Calculated properties

CsHg2GaTe4 in I222, on the lattice of CsHg2InTe4
functional: PET-OMat-S (machine-learned potential)
B0: 7 GPa

Rb2LiCrH6 in P-3m1, no. 164
functional: DFT (PBEsol)
B0: 17 GPa

CBr2OS in P21/c
functional: r²SCAN+D3(BJ)
B0: 9 GPa

In3N2As in I-4m2, no. 119
functional: DFT (PBEsol)
B0: 97 GPa

Ag5Cu4 in I4/mmm, no. 139
functional: EAM (force field)
B0: 114 GPa

CsRbLi2Cd2Te4 in C222, no. 21
functional: r2SCAN meta-GGA
B0: 20 GPa

BaAuZn2Ga in I4mm, no. 107
functional: MACE-MPA-0 (machine-learned potential)
B0: 45 GPa

Y2Ni2Ga3 in C2/m
functional: PET-OMat-S (machine-learned potential)
B0: 90 GPa

HfPd9Ga2 in P4/mmm, no. 123
functional: PET-MAD-S 1.6 (machine-learned potential)
B0: 153 GPa

LaLi5 in F-43m, no. 216
functional: PET-OMAD-S (machine-learned potential)
B0: 15 GPa

TaPd2 in Immm, no. 71
functional: optB88-vdW
B0: 211 GPa

RePtSe2Te2 in P-3m1
functional: rVV10
B0: 50 GPa

PtCo3Si8 in Cmmm
functional: SevenNet-0 (machine-learned potential)
B0: 149 GPa

Mo2Ir3Co3 in Pm, no. 6
functional: PET-OMat-S (machine-learned potential)
B0: 270 GPa

Mg3Y3PtCu2 in P-62m
functional: SevenNet-l3i5 (machine-learned potential)
B0: 67 GPa

Li in I4/mmm
functional: rev-vdW-DF2
B0: 14 GPa
lab value: Li (Im-3m): bulk modulus = 11.6 GPa (isothermal)